formula & case & functional & remark & result \\
\hline
pair of neutral Li and Nb atoms in vacuum & lowest state found, classical two-body scattering using the repulsive portion of V(R), COM collision energy & scalar-relativistic ωB97M-V & not checked against measurements & momentum-transfer cross section (at 100 eV) 1.98 Å²; momentum-transfer cross section (at 300 eV) 1.02 Å²; momentum-transfer cross section (at 1000 eV) 0.438 Å²; momentum-transfer cross section (at 3000 eV) 0.163 Å² \\
vacancy-compensated Al-doped Hf$_{0.5}$Zr$_{0.5}$O$_2$ in the antipolar Pbca structure, 6.25% Al on cation sites, 1.56% V_O on O sites & on a (111) polar-phase template at -3% epitaxial strain, in its own energetically favored orientation, one Hf$_{15}$Zr$_{15}$Al$_2$O$_{63}$ quasirandom configuration & DFT (LDA) & not checked against measurements & shortest edge of the pseudocubic cell 4.910 Å; middle edge of the pseudocubic cell 4.964 Å; longest edge of the pseudocubic cell 5.122 Å \\
gas-phase dissociative ionization e⁻ + SnCl2(OiPr) → SnCl2⁺ + OiPr + 2 e⁻ & - & B2GP-PLYP-D3(BJ)//ωB97X-D3(BJ) & not checked against measurements & thermochemical threshold energy at 0 K 11.39 eV \\
amorphous InGaZnO4 (cooled at 270 K/ps) & O atom (neighbours Ga at 1.83 Å (which has 4 O), Zn at 2.07 Å (4 O), Zn at 2.07 Å (3 O), In at 2.14 Å (6 O); 3.06 Å from the defect) at an O vacancy (charge +2; the missing O was bonded to 1 In, 1 Ga and 1 Zn; nearest metals Zn at 2.1 Å, In at 2.5 Å, Ga at 3.0 Å, Ga at 3.1 Å and Ga at 3.5 Å) & LAK ΔSCF on r2SCAN geometries & not checked against measurements; a learned potential made the glass; without the cell's charged background, about 0.2 eV higher per unit of positive charge & core-level O 1s binding-energy shift (relative to its element's mean in the defect-free film) 0.53 eV \\
Al-doped rutile TiO$_2$ with 2 Al replacing Ti and 1 O vacancy per 24 formula units & lowest arrangement found, stress-free, space group Amm2, the ideal rutile cell's axes a ≤ b & r2SCAN+rVV10 & not checked against measurements; functionals disagree on whether it's polar; undoped rutile TiO2 comes out much too soft; includes local shifts around the defects & mean polar displacement of Ti along a 0.012 Å; mean polar displacement of Ti along b 0.012 Å; mean polar displacement of Ti along c 0.000 Å \\
amorphous In-Zn-O with In:Zn = 1:3 & In atom (with a share of the trapped electrons; neighbours O at 2.10, 2.10, 2.11 and 2.11 Å; nearest metal Zn at 2.95 Å; 2.48 Å from the defect) at an O vacancy (charge 0; the missing O was bonded to 2 In and 2 Zn; nearest metals In at 1.7 Å, Zn at 2.3 Å, In at 2.5 Å, Zn at 2.6 Å and Zn at 3.1 Å) & DFT-r2SCAN & such values missed their lab check, which had only other elements; a learned potential made the glass; it may ionize in a larger cell; includes a lasting rearrangement of the glass & quadrupole coupling C_Q of ¹¹⁵In 157 MHz; field-gradient asymmetry η 0.81 \\
[MnCl$_4$]²⁻ dianion in the aqueous phase & tetrahedral, sextet & ωB97M-V/SMD//B3LYP-D4 with no outer waters & - & HOMO energy -8.874 eV; LUMO energy (may be a diffuse state) 0.763 eV; continuum solvation energy -692.3 kJ/mol; dipole moment (about the center of mass) 0.01 D \\
pair of neutral V and Te atoms in vacuum & lowest-lying state found, measured from the free-atom dissociation limit & scalar-relativistic PBE0 & not checked against measurements & interaction energy (0.3 Å apart) 7710.9 eV; interaction energy (0.35 Å apart) 5204.8 eV; interaction energy (0.4 Å apart) 3654.3 eV; interaction energy (0.45 Å apart) 2653.8 eV; interaction energy (0.5 Å apart) 1960.2 eV; interaction energy (0.6 Å apart) 1072.8 eV \\
La,Al-codoped polar orthorhombic (Pca2_1) HfO$_2$ with La on 6.25% and Al on 6.25% of the cation sites and compensating vacancies on 3.12% of the O sites & fully relaxed Hf$_{28}$La$_2$Al$_2$O$_{62}$ supercell, one special quasi-random structure & DFT-PBEsol & not checked against measurements; the polar phase is strongly distorted & mean optical permittivity 4.98 \\
gas-phase reaction SnH3 → SnH2 + H & - & a collision-limit estimate on ωB97M-V//PBE0-D3(BJ) & not checked against measurements & log10 of an upper bound on the high-pressure rate constant in s⁻¹ (200 °C) -6.6; log10 of an upper bound on the high-pressure rate constant in s⁻¹ (300 °C) -2.6; log10 of an upper bound on the high-pressure rate constant in s⁻¹ (400 °C) 0.2 \\
gas-phase dissociative electron attachment e⁻ + Te(OMe)2 → Te(OMe) + OCH3⁻ & - & B2GP-PLYP-D3(BJ)//ωB97X-D3(BJ) & not checked against measurements & thermochemical threshold energy at 0 K 0.86 eV \\
tetragonal (P42/nmc) ZrO2 with Ni on 6.25% of the cation sites and compensating vacancies on 3.12% of the O sites & stress-free, one quasi-random Zr30Ni2O62 cell & DFT (LDA) & the same calculation in r2SCAN+rVV10 missed its lab check & energy relative to the polar Pca21 phase -35.3 meV per formula unit \\